Simulation summary

Calculations on Ga vacancy diffusion in wurtzite gallium nitride (triply negative) with RPA+ on HSE06's orbitals (remark: not checked against measurements) yield a migration energy for a next-nearest-neighbour jump of 3.18 Å of 2.09 eV. Calculations on N interstitial migration in ordered zinc-blende Si₀.₅Ge₀.₅ (singly negative) with r2SCAN yield a migration barrier in all three dimensions of 1.21 eV. With r2SCAN, we obtain for V migration by the interstitial mechanism in AlAs (zinc-blende, charge +2, unpaired electrons: 3) a migration energy for three-dimensional diffusion of 1.80 eV. Calculations on Ni migration by the interstitial mechanism in GaSb (zinc-blende, charge 0) with RPA+ on HSE06's orbitals yield a migration energy for three-dimensional diffusion of 0.42 eV. Calculations on Mg migration by the vacancy mechanism in Mg2Si (space group Fm-3m) (charge: 2, path: the easiest) with r²SCAN on a learned potential's paths yield a diffusion energy barrier of 0.53 eV. Calculations on Ar migration by the interstitial mechanism in ZnTe (zinc-blende, charge 0) with RPA+ on r²SCAN's orbitals (remark: this method missed its lab check) yield a migration energy for three-dimensional diffusion of 0.97 eV. With HSE06, we obtain for Sn interstitial migration in monoclinic hafnia (net charge 0) a barrier to migration in the [1 0 1] direction of 2.12 eV. Calculations on Li interstitial migration in lithium manganese iron fluoride LiMnFeF₆ (space group P321, trigonal) (ion charge: 1, path: the easiest) with HSE06 on a learned potential's paths yield a diffusion energy barrier of 0.19 eV. With r2SCAN, we obtain for C interstitial migration in rutile germania (net charge +4) a barrier to migration in the [0 0 1] direction of 1.45 eV and an Em (3D, upper bound) of 2.73 eV. With HSE06, we obtain for Mg migration by the interstitial mechanism in ZrSiO4 (space group I41/amd) (zircon-type, charge +2) a barrier to migration in the [0 0 1] direction of 0.31 eV. With CCSD(T) embedded in RPA+, we obtain for C migration by the interstitial mechanism in GaP (zinc-blende, charge 0) (remark: The region's orbitals weren't clearly set apart from the rest in both structures, so the two regions may not be alike) a migration energy for three-dimensional diffusion of 0.77 eV. Calculations on Ag interstitial migration in ordered crystalline IGZO (doubly positive, unpaired electrons: 1) with RPA+ on HSE06's orbitals (remark: In r2SCAN a form with the displaced host atom further from the guest, or the host further rearranged, lies up to 0.2 eV below the lowest compact form; this method missed its lab check) yield a ΔEm ([0 1 0] direction) of 0.68 eV. Calculations on Al interstitial migration in zinc-blende ZnSe (singly positive) with RPA+ on HSE06's orbitals (remark: this method missed its lab check) yield a migration energy for three-dimensional diffusion of 0.81 eV. Calculations on B interstitial migration in zircon-type hafnium silicate (singly negative) with r2SCAN (remark: this method missed its lab check) yield a ΔEm ([0 1 0] direction) of 1.32 eV. With RPA+ on HSE06's orbitals, we obtain for V_Ga-mediated Ge_Ga diffusion in zinc-blende gallium arsenide (doubly negative) (remark: HSE06's gap at that k-point is only 0.36 eV in one structure, and the RPA is unsure at small gaps; this method missed its lab check) a migration energy for three-dimensional diffusion of 2.34 eV. With r²SCAN on a learned potential's paths, we obtain for Ni vacancy diffusion in L12 PtNi₃ (path: the easiest) a diffusion energy barrier of 1.06 eV. With RPA+ on r²SCAN's orbitals, we obtain for Ta interstitial migration in diamond-cubic germanium (singly positive, unpaired electrons: 2) (remark: r2SCAN's gap at that k-point is only 0.34 eV in one structure, and the RPA is unsure at small gaps) a migration energy for three-dimensional diffusion of 1.28 eV. With r²SCAN on a learned potential's paths, we obtain for N migration by the vacancy mechanism in delta-WN (space group P-6m2) (path: the easiest) a diffusion energy barrier of 1.51 eV. Calculations on V_La-mediated Sn_La diffusion in hexagonal lanthana (doubly negative) with RPA+ on HSE06's orbitals (remark: this method missed its lab check) yield a (0 0 1) in-plane migration barrier of 1.84 eV. With HSE06, we obtain for C interstitial migration in zinc-blende indium phosphide (net charge 0, unpaired electrons: 2) (remark: If the spin changes on the way, to 0 unpaired electrons, the barrier in r2SCAN could be as low as 1.05 eV; If the spin changes on the way, to 0 unpaired electrons, the barrier in HSE06 could be as low as 1.12 eV) a migration barrier in all three dimensions of 1.32 eV. Calculations on Li interstitial migration in garnet YAG (singly positive) with r2SCAN (remark: this method missed its lab check) yield a migration energy for three-dimensional diffusion of 0.27 eV. Calculations on Pt interstitial migration in rhombohedral lithium tantalate (net charge 0) with r2SCAN yield a barrier to migration in the [2 1 1] direction of 0.76 eV and an Em (3D, upper bound) of 0.80 eV. With r2SCAN, we obtain for S interstitial migration in corundum aluminum oxide (doubly negative) a migration barrier in all three dimensions of 2.41 eV. With r2SCAN, we obtain for N interstitial migration in zinc-blende ZnS (singly positive, unpaired electrons: 2) (remark: If the spin changes on the way, to 0 unpaired electrons, the barrier in r2SCAN could be as low as 1.32 eV; If the spin changes on the way, to 0 unpaired electrons, the barrier in HSE06 could be as low as 1.35 eV; In r2SCAN, in the smaller cell, this record's own spin lies at only 1.59 eV at the highest saddle of the path with 0 unpaired electrons) a migration barrier in all three dimensions of 1.92 eV. Calculations on Fe migration by the interstitial mechanism in SnO2 (space group P42/mnm) (rutile, charge +2, unpaired electrons: 4) with r2SCAN (remark: In r2SCAN, at the highest saddle, a mostly filled level lies 0.29 eV above the host's conduction edge, so with that method's gap the defect may not hold this charge there) yield a barrier to migration in the [0 0 1] direction of 0.52 eV and an Em (3D, upper bound) of 1.28 eV. With r2SCAN, we obtain for K interstitial migration in ordered zinc-blende In₀.₅Ga₀.₅As (singly positive) a migration energy for three-dimensional diffusion of 1.04 eV. Calculations on In interstitial migration in tetragonal tin monoxide (singly positive) with HSE06 yield an energy barrier for migration within the (0 0 1) plane of 0.57 eV. Calculations on O vacancy diffusion in copper bismuth oxide (space group P4/ncc, tetragonal) (ion charge: -2, path: the easiest) with HSE06 on a learned potential's paths yield a diffusion energy barrier of 0.63 eV. Calculations on Zn migration by the vacancy mechanism in ZnGa2O4 (space group Imma) (charge: 2, path: the easiest) with r²SCAN on a learned potential's paths yield a diffusion energy barrier of 0.45 eV. With r2SCAN, we obtain for V_W-mediated In_W diffusion in bcc tungsten a migration barrier in all three dimensions of 2.23 eV, a highest saddle-point energy for solute jumps of 0.52 eV, an activation energy of the diffusion coefficient of 5.12 eV, a monovacancy formation energy of 3.67 eV and a binding energy between a solute atom and a vacancy (positive if favourable) of 0.78 eV. With RPA+ on HSE06's orbitals, we obtain for H interstitial migration in rock-salt magnesium oxide (singly negative) (remark: this method missed its lab check) a migration energy for three-dimensional diffusion of 0.89 eV. Calculations on Ni interstitial migration in wurtzite beryllium oxide (net charge 0) with HSE06 yield an energy barrier for migration within the (0 0 1) plane of 0.43 eV.